We ran r2SCAN on Pd substituting for Al in β1-Cu3Al in Fm-3m (25% Pd) and found that its DOS near EF (about ±0.4 eV) is 0.299 states/eV per atom. When Ni substituting for Cu in Ti3Cu2O in P4132 (1 in 8) is calculated with PBEsol, the ΔE_sub is -0.4 eV. We ran HSE06 on the (1 0 0) surface of Au2RhSc in I4/mmm, no. 139 (7.8 Å slab) and found that its DOS near EF (about ±0.2 eV) is 0.327 states/eV per atom. When V_Al^0 in AlCo2Ta2Sb in I-42d, no. 122 (24-atom supercell, referenced to the pure elements) is calculated with r²SCAN+rVV10 (remark: doubtful: it includes the strain energy of another functional's geometry), the formation energy E_f is 5.4 eV. When Si_Al^0 in a sheet of AlPSiS (supercell of 48 atoms) is calculated with r2SCAN (remark: doubtful), the net spin magnetisation per cell is 0.489 μ_B and the maximum local spin moment is 0.020 μ_B. We ran vdW-DF-cx on Mn2VTiS8 in P-1, no. 2 (remark: doubtful: it includes the strain energy of another functional's geometry) and found that its E_f is -1.0 eV per atom. When In_Al (site 2 of 2) in AlGa2N3 in Pm, no. 6 (1-in-8 replacement) is calculated with PBEsol, the ΔE_sub is 3.3 eV. When a nanosheet of Hf5SSe8Te in Cm, no. 8 (1 ML) is calculated with r²SCAN+D3(BJ), the VBM depth below vacuum is 5.8 eV. When Pt_Rh in AlZnRhIr in F-43m, no. 216 (1-in-8 replacement) is calculated with optPBE-vdW, the DOS near EF (about ±0.4 eV) is 0.284 states/eV per atom. We ran PBEsol on the (001) surface of Pt4Cu5Ge in P-1 (11.5 Å film) and found that its surface energy is 2.0 J/m². We ran BLYP on the (10-10) surface of HfCuZn in P-62m (17.5 Å film) and found that its DOS near EF (about ±0.2 eV) is 0.799 states/eV per atom. We ran DD-RSH-CAM on Zn_In in InAsS4 in I-4, no. 82 (1-in-5 replacement) (remark: doubtful: the cells may be in different spin or electronic states, so their differences needn't come from the stated change) and found that its calculated max. energy gap near EF is 2.983 eV, its calculated occupied-unoccupied gap is 0.000 eV, its net spin magnetisation per cell is 0.500 μ_B and its maximum local spin moment is 0.044 μ_B. When a nanosheet of LaH2Cl in R-3m, no. 166 (3 monolayers) is calculated with rVV10, the CBM effective mass is 2.03 m0. When the (1 1 0) surface of HfSc4Mg3 in P4/mmm, no. 123 (6.8 Å slab) is calculated with HSE06, the work function is 3.3 eV. When the (0001) surface of V3N2 in R-3c (7.1 Å film) is calculated with r2SCAN, the work function is 5.2 eV. When In2ZnAg4 in C2/m, no. 12 is calculated with LDA, the DOS near EF (about ±0.2 eV) is 0.307 states/eV per atom. We ran LDA on the (001) surface of YSeO3F in P21/c (10.6 Å film) and found that its VBM depth below vacuum is 7.6 eV. When the (0 0 1) surface of Bi2NiO6 in P4_2/mnm, no. 136 (14.7 Å slab) is calculated with LDA, the DOS near EF (about ±0.2 eV) is 0.495 states/eV per atom, the spin polarization around the Fermi energy is -14.35 % and the maximum local spin moment is 0.414 μ_B. We ran MACE-MPA-0+D3(BJ) (machine-learned potential) on AuBa2N in R-3m, no. 166 and found that its C44 is 22.84 GPa, its Poisson's ratio νH in the Hill approximation is 0.310, its longitudinal sound speed in the polycrystalline material is 2.978 km s⁻¹, its vt (polycrystal) is 1.561 km s⁻¹ and its Debye temperature ΘD from the average sound velocity is 171.8 K. When Co4Zr3Si4 in Immm, no. 71 is calculated with r2SCAN, the E_f is -0.8 eV per atom. We ran PET-OMat-S (machine-learned potential) on Ga_As^0 (next to 4 Ga) in Al4Ga4N5As3 in Cm, no. 8 (32-atom supercell, referenced to the pure elements) and found that its formation energy E_f is 0.9 eV. When a nanosheet of MoZrSe4 in Cm, no. 8 (1 ML) is calculated with r2SCAN, the EA is 5.6 eV. We ran r2SCAN on a neutral Mg vacancy (9-fold site) in BaMg5Ga2 in Immm (32-atom cell) and found that its mean radial displacement of the defect's first coordination shell (positive outward) is 0.000 Å and its largest displacement of a host atom is 0.205 Å. We ran HSE06 on As substituting for N (5-fold site) in Mg3BN3 in P63/mmc (1 in 24) (remark: doubtful: the cell isn't fully relaxed) and found that its calculated max. energy gap near EF is 1.241 eV and its calculated occupied-unoccupied gap is 1.241 eV. We ran r2SCAN on a thin (111)-oriented layer of In2La6N (about 12 Å thick, orientation given in the ordered crystal's axes, with thallium in place of the outermost indium) and found that its DOS near EF (about ±0.2 eV) is 1.077 states/eV per atom. We ran optB88-vdW on a neutral N interstitial in TaNb7 in I4/mmm (32-atom cell) and found that its DOS near EF (about ±0.4 eV) is 1.245 states/eV per atom. We ran HSE06+D3 on a nanosheet of Mo4S5Se2Te in Pm, no. 6 (1 ML) and found that its calculated direct band gap is 2.151 eV. We ran HSE12s on the (1 0 0) surface of Bi2Y2Ba2S in I4/mmm, no. 139 (5.2 Å slab) and found that its calculated band gap Eg is 0.0 eV. We ran HSE06+D3(BJ) on a nanosheet of VTi2Se6 in C2/m, no. 12 (1 ML) (remark: doubtful: it includes the strain energy of another functional's geometry) and found that its E_f is -1.0 eV per atom. When a neutral Ti interstitial in Ti4N3 in Cmmm (28-atom cell) is calculated with LDA, the DOS near EF (about ±0.4 eV) is 0.495 states/eV per atom. When the (1 0 1) surface of Ni5Pt in P4/mmm, no. 123 (12.5 Å slab) is calculated with r²SCAN+rVV10, the surface energy is 2.5 J/m². We ran PBEsol on Y_La (next to 12 Al and 4 Ga) in Al7GaLa2 in P4mm, no. 99 (1-in-8 replacement) and found that its unit cell dimension a is 4.250 Å, its c is 11.26 Å, its mean distance between the dopant and its 16 nearest neighbours is 3.364 Å and its atomic volume change ΔΩ/Ω0 is -0.747 %.